First-principles data

- lead aluminum hafnium oxide (PbAl$_{2}$HfO$_{6}$) in R32, No. 155: r2SCAN meta-GGA directional harmonic mean hole mass ⟨1/m$_{h}$*⟩⁻¹ 1.377 m_e
- MgHgH3F in Amm2: r2SCAN meta-GGA directional harmonic mean hole mass ⟨1/m$_{h}$*⟩⁻¹ 0.723 m_e
- yttrium gallium indium nitride (Y$_{2}$GaInN$_{4}$) in Cm, No. 8: GGA-PBE directional harmonic mean hole mass ⟨1/m$_{h}$*⟩⁻¹ 0.588 m_e
- Pb$_{5}$Se$_{4}$Te in C2/m, No. 12: GGA-PBEsol (remark: doubtful: the gap is so narrow that the bands may be inverted) directional harmonic mean hole mass ⟨1/m$_{h}$*⟩⁻¹ 0.089 m_e
- rutile germanium dioxide: GGA-PBEsol directional harmonic mean hole mass ⟨1/m$_{h}$*⟩⁻¹ 1.319 m_e
- cesium rubidium lithium chloride (CsRbLi$_{4}$Cl$_{6}$) in C2/m, No. 12, +1% biaxial strain in the (001) plane: GGA-PBE directional harmonic mean hole mass ⟨1/m$_{h}$*⟩⁻¹ 1.299 m_e, ΔE vs. the undeformed cell 0.544 meV atom⁻¹, average in-plane stress (tensile positive) 0.442 GPa
- Al$_{4}$PAs$_{3}$ in Cm, No. 8: PBE+D3(BJ) directional harmonic mean hole mass ⟨1/m$_{h}$*⟩⁻¹ 0.269 m_e, shear modulus (VRH average) 42.08 GPa, VRH Young's modulus 106.8 GPa, VRH Poisson's ratio 0.269, estimated Vickers hardness (empirical correlation) 6.354 GPa
- rhombohedral cadmium metastannate: GGA-PBEsol (remark: doubtful) directional harmonic mean hole mass ⟨1/m$_{h}$*⟩⁻¹ 2.588 m_e
- BaPbTi2O6 in I4mm, +1.6% biaxial strain in the (001) plane: GLLB-SC (remark: doubtful) directional harmonic mean hole mass ⟨1/m$_{h}$*⟩⁻¹ 1.107 m_e
- SiGe in Pmna, No. 53, -1% biaxial strain in the (001) plane: GGA-PBEsol (remark: doubtful: the gap is so narrow that the bands may be inverted) directional harmonic mean hole mass ⟨1/m$_{h}$*⟩⁻¹ 0.146 m_e
- GeSiO$_{4}$ in P$\bar{3}$m1, No. 164, at 4 GPa: GGA-PBE (remark: doubtful) directional harmonic mean hole mass ⟨1/m$_{h}$*⟩⁻¹ 1.931 m_e
- Al₂GaInSe₆ in Cm, ε_biax = +2.4% in the (001) plane: DFT-LDA (remark: doubtful) directional harmonic mean hole mass ⟨1/m$_{h}$*⟩⁻¹ 0.711 m_e
- W2Mo2S7Se in P3m1, -1% biaxial strain in the (0001) plane: PBE+D3(BJ) directional harmonic mean hole mass ⟨1/m$_{h}$*⟩⁻¹ 0.925 m_e, ΔE vs. the undeformed cell 3.386 meV atom⁻¹, average in-plane stress (tensile positive) -2.954 GPa
- GeMoAs$_{2}$F$_{4}$ in Amm2, No. 38: PBE+D2 directional harmonic mean hole mass ⟨1/m$_{h}$*⟩⁻¹ 1.731 m_e
- indium gallium nitride (InGa$_{5}$N$_{6}$) in P3m1, No. 156: DFT-LDA directional harmonic mean hole mass ⟨1/m$_{h}$*⟩⁻¹ 0.514 m_e
- In$_{6}$P$_{5}$As in Cm, No. 8: GGA-PBEsol directional harmonic mean hole mass ⟨1/m$_{h}$*⟩⁻¹ 0.088 m_e